Calculated properties

ZrO2 [P42/nmc], Sb on Zr's site by r²SCAN => nearest-neighbour Sb–O distance, charge state +1 1.93 Å, off-centre displacement of the Sb atom at charge +1 0.25 Å
Sn(C6H4O2)(OH)2²⁻ (aq), distorted seesaw, singlet, ligand bound by 2 phenolic O; ligand, in any protonation state: catecholate by ωB97M-V/SMD//B3LYP-D4 with no outer waters => E_HOMO -6.874 eV, lowest unoccupied molecular orbital (LUMO) energy (state may be diffuse) 1.089 eV, implicit solvation energy -807.5 kJ mol⁻¹, dipole moment relative to the centre of mass 6.36 D
gaseous SiClI2, name: chlorodiiodosilyl radical by ωB97M-V//ωB97X-D3(BJ) => I 5p weight in the excess-electron MO of the relaxed anion 39 %, Si 3p weight in the excess-electron MO of the relaxed anion 26 %, Si 3s weight in the excess-electron MO of the relaxed anion 25 %, Cl 3p weight in the excess-electron MO of the relaxed anion 9 %, √⟨r²⟩ of the excess-electron orbital at the anion's equilibrium structure 2.3 Å
the gas-phase dissociative ionization e⁻ + YCl2(SMe) → YCl2 + SMe⁺ + 2 e⁻ by ωB97M-V//ωB97X-D3(BJ) (remark: not checked against measurements) => thermodynamic energy threshold E_thr at 0 K 12.96 eV
cyclo[CH(CH3)CH2CH2CH2CH2] adsorbed on Ir(111) by r²SCAN+rVV10//rev-vdW-DF2 (remark: the same calculation in rev-vdW-DF2 missed its lab check on binding energies) => harmonic free energy of adsorption at 10 Pa and 200 °C 0.20 eV, harmonic free energy of adsorption at 10 Pa and 300 °C 0.46 eV, harmonic free energy of adsorption at 10 Pa and 400 °C 0.71 eV
Si0.5Ge0.5(100)-(2×1), with one Cl on each dimer atom, reaction Cl* + SiH4 → H* + SiH3Cl, 1.22 nm² cell by rev-vdW-DF2//r²SCAN+rVV10 (remark: r2SCAN+rVV10 missed its lab check on barriers; one random arrangement of the alloy) => activation energy from the adsorbed state 1.23 eV, ΔE_TS (vs. separated reactants) 1.10 eV
Hf(NMe2)4 adsorbed on hydroxylated β-Ga2O3(010), with 5.8 terminal OH and 5.8 bridging OH per nm², coverage 0.73 per nm², reacted: HfC8H26N4 (with H2 from the surface, on O) by r²SCAN+rVV10 (remark: not checked against measurements; other products may be lower) => reactive chemisorption energy, gas-phase reference (negative = exothermic) -3.25 eV
bond-breaking step that turns adsorbed CH3CNHCH3 into adsorbed CH3CNHCH2 plus hydrogen adatom on Ni/Si-terminated NiSi(111) by optB88-vdW//rev-vdW-DF2 (remark: the same calculation in rev-vdW-DF2 missed its lab check) => E_a from the adsorbed reactant 1.70 eV
gaseous SiF2Cl, name: chlorodifluorosilyl radical by ωB97M-V without VV10//ωB97X-D3(BJ) => permanent electric dipole moment 1.08 D
amorphous SiO2 with an orthorhombic HfO2(100) overlayer, O atom (bonded to 2 Si at 1.64 to 1.65 Å with an angle of 127°; 6.2 Å into the amorphous SiO2 from the interface) in a stack by r²SCAN ΔSCF on HSE06 geometries (remark: atoms' shifts narrowly missed their lab check; one small model of the interface; includes this model's interface dipole) => O 1s core-level shift relative to the mean binding energy inside orthorhombic HfO2 1.90 eV
Si dangling bond (backed by one Ge, one O and one Si) with added SH near the interface of HfO2/SiO2 on Si0.75Ge0.25(001) strained to Si, 0.6 Å inside Si0.75Ge0.25 from interface 1, the top Si0.75Ge0.25 (001) surface capped by SiO2 by HSE (remark: one site in one model; the site was built around H, so may be tight; a lower structure may be missing; not checked against measurements) => energy released on binding a free SH radical (positive if bound), charge 0 throughout 2.73 eV, binding energy (positive if bound) relative to a free SH radical (Fermi level at the VBM of Si0.75Ge0.25) 2.46 eV, binding energy (positive if bound) relative to a free SH radical (Fermi level at mid-gap of Si0.75Ge0.25) 2.73 eV, binding energy (positive if bound) relative to a free SH radical (Fermi level at the CBM of Si0.75Ge0.25) 2.73 eV
clean CoSi2(111) surface with Si–Co–Si trilayer termination, C atom (bonded to 3 H and C) of intact adsorbed EtSH, adsorption density 0.91 nm⁻² by r²SCAN ΔSCF on r²SCAN+rVV10 geometries (remark: not checked against measurements; the hole is probably overscreened in this small cell; a charge-transfer final state, so the main line may lie higher) => core-level C 1s binding-energy shift (relative to C bonded to 3 H and C in gaseous EtSH, after adding the adsorbate-free surface's work function) -0.30 eV, final-state (screening) part of the C 1s shift (relative to C bonded to 3 H and C in gaseous EtSH, after adding the adsorbate-free surface's work function) -1.64 eV